At the harmonic free energies on optB88-vdW//rev-vdW-DF2 level, an adsorbed layer of NO on Si-terminated Mo5Si3(110) (slab area 1.01 × 10⁻¹⁴ cm² per cell) (remark: not checked against measurements; rough, and ignores reactions; a lower bound, as no denser layer was counted) shows a coverage in equilibrium with 10 Pa of NO at 200 °C of 10.9 per nm² and a coverage in equilibrium with 10 Pa of NO at 300 °C of 9.9 per nm². At the harmonic free energies on optB88-vdW//rev-vdW-DF2 level, atomic O overlayer on the Co-Si co-terminated (110) face of CoSi2 (slab area 1.21 × 10⁻¹⁴ cm² per cell) (remark: not checked against measurements; rough, and ignores reactions; a lower bound, as no denser layer was counted) shows a coverage in equilibrium with 10 Pa of O2 at 200 °C of 19.8 per nm², a coverage in equilibrium with 10 Pa of O2 at 300 °C of 19.8 per nm² and a coverage in equilibrium with 10 Pa of O2 at 400 °C of 19.8 per nm². At the harmonic free energies on rev-vdW-DF2 level, an overlayer of H atoms on the mixed Ni/Si termination of NiSi(010) (axes chosen so that b < a < c) (slab area 1.16 × 10⁻¹⁴ cm² per cell) (remark: not checked against measurements; rough, and ignores reactions) shows a coverage in equilibrium with 10 Pa of H2 at 200 °C of 0.0 per nm², a coverage in equilibrium with 10 Pa of H2 at 300 °C of 0.0 per nm² and a coverage in equilibrium with 10 Pa of H2 at 400 °C of 0.0 per nm². According to harmonic free energies on RPBE//rev-vdW-DF2, an adlayer of PF3 on Pt(111) (1.29 nm² cell) (remark: rough, and ignores reactions) has a coverage in equilibrium with 10 Pa of PF3 at 200 °C of 0.0 per nm², a coverage in equilibrium with 10 Pa of PF3 at 300 °C of 0.0 per nm² and a coverage in equilibrium with 10 Pa of PF3 at 400 °C of 0.0 per nm². According to harmonic free energies on r2SCAN+rVV10//rev-vdW-DF2, atomic I overlayer on the Si-Ti co-terminated (0001) face of Ti5Si3 (slab area 1.44 × 10⁻¹⁴ cm² per cell) (remark: not checked against measurements; rough, and ignores reactions) has a coverage in equilibrium with 10 Pa of I2 at 200 °C of 6.3 per nm², a coverage in equilibrium with 10 Pa of I2 at 300 °C of 6.3 per nm² and a coverage in equilibrium with 10 Pa of I2 at 400 °C of 6.3 per nm². According to harmonic free energies on optB88-vdW//rev-vdW-DF2, an adsorbed layer of PF3 on Al-terminated NiAl(100) (slab area 1.0 × 10⁻¹⁴ cm² per cell) (remark: not checked against measurements; rough, and ignores reactions; a lower bound, as no denser layer was counted) has a coverage in equilibrium with 10 Pa of PF3 at 200 °C of 3.0 per nm², a coverage in equilibrium with 10 Pa of PF3 at 300 °C of 3.0 per nm² and a coverage in equilibrium with 10 Pa of PF3 at 400 °C of 3.0 per nm². According to harmonic free energies on r2SCAN+rVV10//rev-vdW-DF2, an adlayer of CO on Hf/N-terminated HfN(100) (1.03 nm² cell) (remark: not checked against measurements; rough, and ignores reactions) has a coverage in equilibrium with 10 Pa of CO at 200 °C of 9.7 per nm², a coverage in equilibrium with 10 Pa of CO at 300 °C of 0.0 per nm² and a coverage in equilibrium with 10 Pa of CO at 400 °C of 0.0 per nm². According to harmonic free energies on rev-vdW-DF2, the NO adlayer on the Si-terminated ZrSi2(021) surface (c < a < b) (slab area 0.92 × 10⁻¹⁴ cm² per cell) (remark: not checked against measurements; rough, and ignores reactions; a lower bound, as no denser layer was counted) has a coverage in equilibrium with 10 Pa of NO at 200 °C of 10.9 per nm², a coverage in equilibrium with 10 Pa of NO at 300 °C of 9.8 per nm² and a coverage in equilibrium with 10 Pa of NO at 400 °C of 8.7 per nm². At the harmonic free energies on rev-vdW-DF2 level, a layer of PF3 adsorbed on the molybdenum/silicon-terminated (110) face of tetragonal-phase MoSi2 (slab area 1.25 × 10⁻¹⁴ cm² per cell) (remark: not checked against measurements; rough, and ignores reactions; a lower bound, as no denser layer was counted) shows a coverage in equilibrium with 10 Pa of PF3 at 200 °C of 5.6 per nm². According to harmonic free energies on r2SCAN+rVV10//rev-vdW-DF2, NH3 adlayer on the Al/Co-terminated CoAl(110) surface (slab area 0.91 × 10⁻¹⁴ cm² per cell) (remark: not checked against measurements; rough, and ignores reactions) has a coverage in equilibrium with 10 Pa of NH3 at 200 °C of 0.0 per nm², a coverage in equilibrium with 10 Pa of NH3 at 300 °C of 0.0 per nm² and a coverage in equilibrium with 10 Pa of NH3 at 400 °C of 0.0 per nm².